Simulation summary

At the r²SCAN+U level, Ag₂FeO₄Sc (space group P3̄m1, #164) shows a volume of 13 Å³ per atom.

According to GW (G0W0 from r²SCAN), InSiTe₃ (space group P3̄1m, #162) has a calculated least direct gap of 1.34 eV, a quasiparticle weight at valence top of 0.76, a quasiparticle weight at conduction bottom of 0.78, a calculated band gap with spin-orbit coupling of 0.95 eV and a calculated least direct gap with spin-orbit coupling of 1.32 eV.

According to r²SCAN, Ca₃Pd₂Zn₇ (space group R3̄m, #166) has an electrons per atom (filled shells, Pd 4d) of 9.6, a band centre from the Fermi level (filled shells, Pd 4d) of -3.08 eV, an electrons per atom (filled shells, Zn 3d) of 10 and a band centre from the Fermi level (filled shells, Zn 3d) of -7.46 eV.

According to HSE06, CeAgTeSe (space group R-3m) has a calculated least direct gap of 2.42 eV.

According to r²SCAN, OsGa2 (space group Fddd) has a gap slope with pressure of 3.6 meV/GPa, a calculated gap slope with log volume of -0.70 eV, a calculated least direct gap slope with log volume of -0.82 eV and a hydrostatic bulk modulus of 197 GPa.

According to r²SCAN+rVV10, Cl₆CuRuTl (space group P2₁, #4) has a site moments (Cu) of 0.47 μB and a site moments (Ru) of 0.83 μB.

According to r²SCAN, CaAl3 (space group Pmmn) has an electrons per atom (filled shells, Al 3p) of 2.4 and a band centre from the Fermi level (filled shells, Al 3p) of -3.20 eV.

At the r²SCAN level, LaRhGeSi2 (space group I4mm) shows an absorption of a small sphere in water (400 to 700 nm) of 13 μm²/μm³ and an absorption of a small sphere in water (700 to 1350 nm) of 4.5 μm²/μm³.